First-principles data

At the PBEsol level, tetragonal Te8 Ti1 W1 in #89 (remark: doubtful) shows a polycrystalline shear modulus in the Voigt-Reuss-Hill approximation of 21.84 GPa, an aggregate Young's modulus Y (VRH) of 55.62 GPa, an elastic stiffness constant C$_{11}$ of 94.41 GPa, an elastic stiffness constant C$_{12}$ of 22.14 GPa, an elastic stiffness constant C$_{13}$ of 10.66 GPa and an elastic stiffness constant C$_{33}$ of 93.24 GPa.
According to GFN1-xTB (tight binding), Al3Ga3As2P4 in Cm has a polycrystalline shear modulus in the Voigt-Reuss-Hill approximation of 34.77 GPa, an aggregate Young's modulus Y (VRH) of 88.03 GPa, a maximum zone-centre vibrational frequency of the computational cell of 395.0 cm-1 and a ΔE$_{mix}$ vs. Cm AlGaAs$_{2}$ and Cm AlGaP$_{2}$ of -19.94 meV per atom.
According to SevenNet-l3i5 (machine-learned potential), monoclinic Ge4 Mo2 Si2 W1 in #12 has a polycrystalline shear modulus in the Voigt-Reuss-Hill approximation of 79.72 GPa and an aggregate Young's modulus Y (VRH) of 209.6 GPa.
At the PET-OMAD-S (machine-learned potential) level, triclinic Hf2 N8 Si3 Zr1 in #1 shows a polycrystalline shear modulus in the Voigt-Reuss-Hill approximation of 71.08 GPa, an aggregate Young's modulus Y (VRH) of 184.1 GPa, a maximum zone-centre vibrational frequency of the computational cell of 899.0 cm-1, a ΔE$_{mix}$ vs. R3 Zr$_{3}$Si$_{3}$N$_{8}$ and R3 Hf$_{3}$Si$_{3}$N$_{8}$ of 0.565 meV per atom, a polycrystalline Poisson's ratio ν (Hill average) of 0.295 and a polycrystalline longitudinal sound velocity of 6.093 km s⁻¹.
According to MACE-MPA-0 (machine-learned potential), tetragonal Co1 Fe1 O2 in #123 (remark: not the ground state) has a polycrystalline shear modulus in the Voigt-Reuss-Hill approximation of 67.57 GPa, an aggregate Young's modulus Y (VRH) of 179.9 GPa, an elastic stiffness constant C$_{11}$ of 274.9 GPa, an elastic stiffness constant C$_{12}$ of 113.1 GPa, an elastic stiffness constant C$_{13}$ of 148.3 GPa and an elastic stiffness constant C$_{33}$ of 231.8 GPa.
According to PET-MAD-S 1.6+D3(BJ) (machine-learned potential), tetragonal As4 Cd2 Ge1 Si1 in #82 has a polycrystalline shear modulus in the Voigt-Reuss-Hill approximation of 31.39 GPa, an aggregate Young's modulus Y (VRH) of 81.07 GPa, a maximum zone-centre vibrational frequency of the computational cell of 377.2 cm-1, a ΔE$_{mix}$ vs. I$\bar{4}$2d CdSiAs$_{2}$ and I$\bar{4}$2d CdGeAs$_{2}$ of -1.378 meV per atom, a polycrystalline Poisson's ratio ν (Hill average) of 0.291 and a polycrystalline longitudinal sound velocity of 4.460 km s⁻¹.
According to SevenNet-0 (machine-learned potential), rhombohedral Ge1 Mg1 O6 Si1 Zn1 in #146 has a polycrystalline shear modulus in the Voigt-Reuss-Hill approximation of 71.80 GPa, an aggregate Young's modulus Y (VRH) of 188.5 GPa, an elastic stiffness constant C$_{11}$ of 340.8 GPa, an elastic stiffness constant C$_{12}$ of 141.9 GPa, an elastic stiffness constant C$_{13}$ of 77.26 GPa and an elastic stiffness constant C$_{33}$ of 263.9 GPa.
At the PET-OMat-S (machine-learned potential) level, orthorhombic Co1 Ge3 Pd2 Ti3 in #38 shows a polycrystalline shear modulus in the Voigt-Reuss-Hill approximation of 62.83 GPa and an aggregate Young's modulus Y (VRH) of 165.3 GPa.
At the Stillinger-Weber (force field) level, HgZnSeS in P3m1 shows a polycrystalline shear modulus in the Voigt-Reuss-Hill approximation of 25.44 GPa, an aggregate Young's modulus Y (VRH) of 67.89 GPa, an elastic stiffness constant C$_{11}$ of 98.91 GPa, an elastic stiffness constant C$_{12}$ of 52.60 GPa, an elastic stiffness constant C$_{13}$ of 49.21 GPa and an elastic stiffness constant C$_{33}$ of 116.7 GPa.
According to PET-OMAD-S (machine-learned potential), trigonal Ga1 In2 N6 Sc3 in #157 has a polycrystalline shear modulus in the Voigt-Reuss-Hill approximation of 50.53 GPa, an aggregate Young's modulus Y (VRH) of 135.6 GPa, an elastic stiffness constant C$_{11}$ of 231.4 GPa, an elastic stiffness constant C$_{12}$ of 117.2 GPa, an elastic stiffness constant C$_{13}$ of 110.9 GPa and an elastic stiffness constant C$_{33}$ of 166.9 GPa.
According to PET-OMat-S+D3(BJ) (machine-learned potential), trigonal In6 S1 Se2 Te3 in #156 has a polycrystalline shear modulus in the Voigt-Reuss-Hill approximation of 13.12 GPa, an aggregate Young's modulus Y (VRH) of 33.87 GPa, an elastic stiffness constant C$_{11}$ of 57.66 GPa, an elastic stiffness constant C$_{12}$ of 20.85 GPa, an elastic stiffness constant C$_{13}$ of 14.77 GPa and an elastic stiffness constant C$_{33}$ of 35.58 GPa.
According to SevenNet-0 (machine-learned potential), triclinic Ge2 Pb1 S2 Se2 Sn1 in #1 has a polycrystalline shear modulus in the Voigt-Reuss-Hill approximation of 8.88 GPa, an aggregate Young's modulus Y (VRH) of 23.74 GPa, a maximum zone-centre vibrational frequency of the computational cell of 234.4 cm-1, a polycrystalline Poisson's ratio ν (Hill average) of 0.336, a polycrystalline longitudinal sound velocity of 2.558 km s⁻¹ and a transverse elastic wave velocity in the polycrystal of 1.271 km s⁻¹.